Calculated properties

BiCuF₅ in #15 by r2SCAN+U -> Bader volume averaged over Bi sites 17.0 Å^3, Bader volume averaged over Cu sites 9.3 Å^3, Bader volume averaged over F sites 15.9 Å^3
CCe₃I₅ in #2 by HSE06 hybrid DFT -> calculated minimum direct band gap 0.77 eV
BaCaGa₂Zn₂ in #164 by r2SCAN meta-GGA -> NN Zn–Ga separation 2.64 Å, NN Ca–Zn separation 3.05 Å, NN Ba–Ga separation 3.59 Å
Pd6BiSb in Pmma by r2SCAN meta-GGA -> Fermi-level DOS including spin-orbit effects 0.53 per eV per atom
CN₂O₂Pu₂ in #164 by r2SCAN meta-GGA -> Bader volume averaged over Pu sites 18.8 Å^3, Bader volume averaged over C sites 8.1 Å^3, Bader volume averaged over O sites 13.1 Å^3, Bader volume averaged over N sites 17.6 Å^3
Cs2Pb2SeS2 in C2/m by r2SCAN+rVV10 -> convex hull distance ΔE_hull 25 meV atom⁻¹, cohesive energy 3.33 eV per atom, density ρ 5.61 g/cc, ΔEf with SOC -0.912 eV per atom
CaMg₄Rh in #51 by r2SCAN meta-GGA -> mean atomic volume 23.0 Å3/atom
Cu₇Pd₃ in #12 by r2SCAN meta-GGA -> ratio of absorption cross-section to particle volume for a small sphere suspended in water at wavelengths of 400 to 700 nm 20 μm²/μm³, ratio of absorption cross-section to particle volume for a small sphere suspended in water at wavelengths of 700 to 1350 nm 4.7 μm²/μm³
Ge₃NiTi₄ in #140 by r2SCAN meta-GGA -> NN Ni–Ge separation 2.44 Å, dNN(Ge–Ge) 2.48 Å, NN Ti–Ge separation 2.63 Å
C₁₂H₁₀CuN₂O₈ in #2 by r2SCAN+rVV10 -> convex hull distance ΔE_hull 168 meV atom⁻¹, cohesive energy 5.16 eV per atom, density ρ 2.11 g/cc
Ga₁₂Ni₆Sr in #166 by r2SCAN meta-GGA -> interband imaginary permittivity ε″ at 3 eV 18, interband imaginary permittivity ε″ at 5 eV 8.3
BaGa₂MgSn₂ in #164 by r2SCAN meta-GGA -> elastic tensor component C11 76.9 GPa, elastic tensor component C12 44.4 GPa, elastic tensor component C13 16.3 GPa, elastic tensor component C33 63.5 GPa, elastic tensor component C44 31.6 GPa, elastic tensor component C14 11.8 GPa